DFT results

Task: estimate the AM05 result for arsenic replacing germanium (As$_\text{Ge}$) (site 2 of 6) in PbSi$_{5}$Ge$_{6}$ (P3m1) (1 of 18 replaced) (remark: doubtful: it includes the strain energy of another functional's geometry).
Answer: ΔE$_{sub}$ 0.5 eV

Q: What does SevenNet-l3i5 (machine-learned potential) give for gallium replacing tin (Ga$_\text{Sn}$) in C15b MgCu$_{4}$Sn (1 of 4 replaced)?
A: The ΔE$_{sub}$ is 0.1 eV.

Q: What does DFT-PBEsol give for arsenic replacing germanium (As$_\text{Ge}$) in ordered Ge$_{0.125}$Si$_{0.875}$ (Amm2) (1 of 4 replaced) (remark: doubtful)?
A: The ΔE$_{sub}$ is 0.2 eV.

Task: estimate the SevenNet-l3i5 (machine-learned potential) result for carbon replacing nitrogen (C$_\text{N}$) in wurtzite gallium nitride (P6$_{3}$mc) (1 of 18 replaced).
Answer: ΔE$_{sub}$ 2.6 eV

Q: What does DFT-PBE give for mercury replacing gallium (Hg$_\text{Ga}$) (site 2 of 2) in In$_{2}$Ga$_{2}$As$_{3}$Sb (R3m) (1 of 8 replaced) (remark: doubtful: it includes the strain energy of another functional's geometry)?
A: The ΔE$_{sub}$ is 1.0 eV.

Q: What does PBE+D3(BJ) give for Te substituting for S (site 1 of 2) in Ga2SeS (P3m1) (1 in 8)?
A: The ΔE$_{sub}$ is 1.0 eV.

Q: What does SevenNet-l3i5+D3(BJ) (machine-learned potential) give for Br substituting for S (site 2 of 3) in Ga8Se5S3 (P1) (1 in 6)?
A: The ΔE$_{sub}$ is 0.2 eV.

Q: What does LAK give for Sr substituting for Li in LiZnSb (Pmmn) (under +0.5% of biaxial strain in the (100) plane, 1 in 8) (remark: doubtful: it includes the strain energy of another functional's geometry)?
A: The ΔE$_{sub}$ is -0.3 eV.

Task: estimate the DFT-PBEsol result for antimony replacing tin (Sb$_\text{Sn}$) in SnGe$_{2}$O$_{6}$ (C2/c) (1 of 4 replaced).
Answer: ΔE$_{sub}$ 1.7 eV

Q: What does DFT-PBE give for phosphorus replacing germanium (P$_\text{Ge}$) (site 4 of 4) in SnSi$_{5}$Ge$_{6}$ (Pmm2) (1 of 12 replaced) (remark: doubtful)?
A: The ΔE$_{sub}$ is 0.1 eV.

Task: estimate the DFT-PBE result for silicon replacing nitrogen (Si$_\text{N}$) in rock-salt scandium nitride (Fm-3m) (1 of 16 replaced).
Answer: ΔE$_{sub}$ 6.8 eV

Q: What does PW91 give for arsenic replacing phosphorus (As$_\text{P}$) (next to 2 Ga and 2 In) in In$_{4}$GaAlP$_{6}$ (Pm) (1 of 12 replaced) (remark: doubtful: it includes the strain energy of another functional's geometry)?
A: The ΔE$_{sub}$ is 0.0 eV.

Task: estimate the rVV10 result for Cl substituting for Se (site 1 of 2) in Sn4S3Se2Te3 (Pm) (1 in 4) (remark: doubtful: it includes the strain energy of another functional's geometry).
Answer: ΔE$_{sub}$ -1.1 eV

Task: estimate the DFT-PBEsol result for Pb substituting for Ni (site 1 of 2) in MnNi2TiO6 (R3) (1 in 8).
Answer: ΔE$_{sub}$ 1.5 eV

Task: estimate the SevenNet-l3i5 (machine-learned potential) result for cobalt on a lattice site (Co$_\text{Ag}$) in fcc silver (1 of 27 replaced).
Answer: ΔE$_{sub}$ 1.3 eV

Task: estimate the DFT-PBEsol result for zirconium replacing niobium (Zr$_\text{Nb}$) in NbSiC$_{2}$ (P3m1) (1 of 9 replaced).
Answer: ΔE$_{sub}$ -0.5 eV